Simulation summary

r2SCAN with HSE06 band edges gives an oxygen vacancy in MoTmO4F [C2/m] (Wyckoff 8j, x = 0.21, y = 0.31, z = 0.16) (remark: further charges may be stable) a number of unpaired electrons (q = +2) of 0.00, a number of unpaired electrons (q = +1) of 1, a number of unpaired electrons (q = 0) of 0.00 and a number of unpaired electrons (q = -1) of 1.